First-principles data

With DFT-r2SCAN, we obtain for Th2Ti2Cu2O (space group I4/mmm) (remark: the crystal is unstable) an exothermicity of the reaction with Mg(s) of 1.45 eV per Mg atom.
With r²SCAN+rVV10, we obtain for Ba₄As₂Br (space group I-42d, No. 122) (remark: the crystal is unstable) an exothermicity of the reaction with Mg(s) of 0.57 eV per Mg atom.
With r²SCAN+rVV10, we obtain for Ba4PdN2Br (space group R-3m) (remark: the crystal is unstable) an exothermicity of the reaction with Mg(s) of 3.93 eV per Mg atom.
With DFT-r2SCAN, we obtain for YCo₂Si₂ (space group I4/mmm, No. 139) an exothermicity of the reaction with Mg(s) of 0.00 eV per Mg atom and a weight gain in the first step of magnesium uptake of 0.0 %.
With DFT-r2SCAN, we obtain for Hf₃N (space group R-3m, No. 166) an exothermicity of the reaction with Mg(s) of 0.00 eV per Mg atom and a weight gain in the first step of magnesium uptake of 0.0 %.